Simulation summary

r²SCAN+rVV10 on rev-vdW-DF2 geometries gives an ordered monolayer of the aminosilane C12H29NSi (O-H* + R-SiMe2(NMe2) → O-SiMe2R* + HNMe2, R = octyl) on silanol-terminated (101) alpha-cristobalite SiO₂ with 4.9 Q³ Si-OH sites per nm² (surface density 2.45 molecules per nm², 2 in each cell) (remark: not checked against measurements) a per-molecule reaction energy ΔEr (from the uncoated surface and gaseous reactant, ΔEr < 0 favorable) of -1.36 eV. RPBE ΔSCF on r²SCAN+rVV10 geometries predicts that a C atom (bonded to 2 H and 2 C; C-C 1.52 Å) of gaseous butylphosphonic acid (BuPO3H2) (free gas-phase molecule) has an EB(C 1s) (E_vac = 0, calibrated to one experimental line) of 290.66 eV and a carbon 1s core-electron binding energy shift (ΔCEBE) from C bonded to 4 H in gaseous CH₄ of -0.18 eV. DD-PBE0 gives H_i in low-density a-InGaZnO₄ (ρ = 4.75 g/cm³) (168-atom model no. 3) (remark: a learned potential made the glass; the activation energy is too high, to judge by measurements) a macroscopic migration barrier, highest saddle on the easiest long-range path minus deepest-site energy, q = +1 of 1.80 eV. ωB97M-V//ωB97X-D3(BJ) predicts that gaseous LiMe (name: methyllithium) (remark: more diffuse functions might bind the anion more) has a Li-centred 2s character of the orbital holding the additional electron in the structurally relaxed anion of 70 %, a fraction of the excess-electron orbital not spanned by the occupied free-atom shells at the anion equilibrium geometry of 26 % and an excess-electron orbital RMS radius (optimised anion) of 3.9 Å. r²SCAN with spin–orbit coupling predicts that Pd₃Ca₂Ge in #166 (r2SCAN-optimized geometry) has a mean Fermi velocity vF of 7.20 ×10⁵ m/s. LDA gives perovskite-type CdSnO₃ (SG Pnma, relaxed to σij = 0, pseudocubic a ≤ b ≤ c, one domain, 0 K, fixed strain) (remark: a very soft mode makes the permittivity uncertain along one axis) a static relative permittivity εr (lowest principal value) of 15.3, a middle eigenvalue of the static dielectric tensor of 15.9 and a static dielectric constant κ along the highest-permittivity principal axis of 113. r²SCAN-D4//ωB97X-D3(BJ) gives dissociative electron attachment to gas-phase SO₂Cl₂ yielding SOCl₂⁻ + O (remark: not checked against measurements) a thermochemical onset at 0 K of 1.50 eV. r²SCAN+rVV10 gives wurtzite Al0.75Sc0.25N with Y on 2.08% of the cation sites (stress-free, one quasi-random Al35Sc12YN48 cell) (remark: not checked against measurements) a lattice constant a of 3.233 Å and a lattice parameter c of 5.016 Å. r²SCAN on r²SCAN+rVV10 geometries predicts that an O atom (bonded to S, and to Ru of the surface; one of 2 alike) of intact adsorbed MeSO3H on adsorbate-free Ru(0001) (0.99 nm⁻² coverage) (remark: at best metastable, as a reacted form is lower) has a Bader charge on O in the ground state of -1.31 e, a QTAIM charge of O in the presence of the core hole, including the hole's charge of -0.79 e and a screening electrons gained by the adsorbate with the core hole (Bader count, which overstates charge transfer) of 0.43. LDA gives layered hexagonal (held flat) AlN with B on 8.33% of the cation sites, with the dopants filling adjacent basal planes in turn (stress-free, Al44B4N48 cell) (remark: not checked against measurements) a lattice constant a of 3.222 Å and a lattice parameter c of 4.170 Å. HSE06 on r²SCAN+rVV10 geometries predicts that polar orthorhombic (Pca21) ZrO2 with Ce on 12.5% of the cation sites (stress-free, one quasi-random Zr28Ce4O64 cell, lowest unconstrained path found for polarization reversal in 32 formula units) has a theoretical energy band gap (at the transition state) of 3.96 eV. r²SCAN with spin–orbit coupling gives dinickel germanide in #194 (r2SCAN-optimized geometry) (remark: the lattice has imaginary phonons at 295 K in one or more functionals) a ballistic-limit conductance per cross-sectional area, current crossing the (0001) plane of 0.756 ×10¹⁵ S/m², a ballistic-limit conductance per cross-sectional area, current crossing the (101̄0) plane of 0.958 ×10¹⁵ S/m², a ballistic-limit conductance per cross-sectional area, current crossing the (112̄0) plane of 0.942 ×10¹⁵ S/m² and a ballistic-limit conductance per cross-sectional area, current crossing the (101̄1) plane of 0.892 ×10¹⁵ S/m². r²SCAN predicts that an O atom (bonded to 3 In; to 4 In without the defect; 3.02 Å from the defect) at an O vacancy (charge +2; the missing O was bonded to 4 In; nearest metals In at 2.3 Å, In at 2.3 Å, In at 2.5 Å, In at 3.0 Å and In at 3.2 Å) in amorphous InGaO_x (In/Ga = 3/1) (remark: not checked against measurements; a learned potential made the glass; includes a lasting rearrangement of the glass; without the cell's charged background, about 0.2 eV higher per unit of positive charge; with the core hole its sign may differ) has an O 1s XPS binding energy shift (initial-state approximation) referenced to the mean of all O sites in the defect-free film of 0.00 eV and an O 1s binding energy shift in the initial-state approximation, relative to the same atom without the defect of -0.60 eV. r²SCAN predicts that a Ga atom (bonded to 5 O; to 4 O without the defect; 3.53 Å from the defect) at an O vacancy (charge +2; the missing O was bonded to 3 Ga; nearest metals Ga at 2.6 Å, Ga at 2.8 Å, Ga at 2.8 Å, Ga at 3.0 Å and Ga at 3.2 Å) in Ga₂O₃ in the amorphous state (remark: such values missed their lab check; a learned potential made the glass) has a ⁷¹Ga quadrupolar coupling constant C_Q of 14.3 MHz and an electric field gradient asymmetry parameter of 0.43. HSE gives an O vacancy near the interface of amorphous HfO2 on amorphous Al2O3 (5.5 Å into the amorphous HfO2 from interface 1, total charge 0, reaction: the O vacancy + H2 → 2 H on its cations) (remark: one path at one site in one model; may include a change elsewhere in the stack; not checked against measurements) a final-state energy, EFS, with the bare neutral site and H₂ in the gas phase as the energy zero of -1.33 eV. PBE0-D3(BJ)//ωB97X-D3(BJ) predicts that the process LaCl₂Br(g) + e⁻ → LaClBr(g) + Cl⁺(g) + 2e⁻ (remark: not checked against measurements) has a thermochemical onset at 0 K of 18.22 eV.